Calculated properties

formula & symmetry & case & theory & result \\
\hline
ordered PbS0.5Se0.5 & P2_1/m, no. 11 & +2.4% [001] uniaxial strain & DFT-PBE & longest distance from Pb to its first shell of neighbours 3.137 Å; mean transverse strain -0.775 % \\
Co2IrNb & P4/mmm, no. 123 & - & MS2 & formation energy -0.35 eV per atom \\